First-principles data

PBEsol run on (010) LaRuSi2 surface [P2_1/m], 4.1 Å film finished: work function φ = 3.47 eV
HSE06 run on RbNa2TaSe4 [I-42m], (100) surface, 3.8 Å film finished: calculated E_gap = 2.85 eV
HSE06 run on (10-10) Li2NbF6 surface [P-31m], 8.6 Å film (remark: doubtful: a missing or small moment may come from starting with too little spin, or none) finished: work function φ = 3.10 eV
optB88-vdW run on (001) BaCdO2 surface [Pnma], 11.9 Å film finished: IP = 5.11 eV
HISS run on CuAuO2 [I4122], Ni substituting for Au, 1 in 8 finished: near-Fermi-level density of states (DOS, window half-width ≈ 0.4 eV) = 0.373 states/eV per atom
PBEsol run on Ba2H2BrCl3 [Pm] finished: formation energy from the elements = -1.92 eV per atom
r²SCAN run on WCo4Rh4 [Cm] finished: mean atomic volume = 12.9 A^3/atom
r²SCAN run on Y2CS [R-3m], neutral Y vacancy, 28-atom cell finished: mean radial displacement of the defect's first coordination shell (positive outward) = 0.141 Å, max. displacement of host atoms = 0.229 Å